First-principles data

crystal  space group  functional  result
AgGa$_{2}$VO$_{6}$  C2/c, #15  r2SCAN  energy above the convex hull 74 meV per atom; cohesive energy (E$_{coh}$) 4.92 eV/atom; ρ 4.81 g/cm^3
CsLiMoF6  C2  r²SCAN+U  NN Mo–F separation 1.94 Å; NN Li–F separation 1.98 Å; NN Cs–F separation 2.94 Å